At the DFT-PBEsol level, Ag2Pd3Zn [P4/mmm] shows an elastic constant C33 of 178.0 GPa, an elastic constant C44 of 89.02 GPa, a Poisson's ratio (Hill average) of 0.363, a longitudinal speed of sound in a polycrystal of 4.459 km/s, a transverse speed of sound in a polycrystal of 2.066 km/s and an elastic Debye temperature of 281.3 K.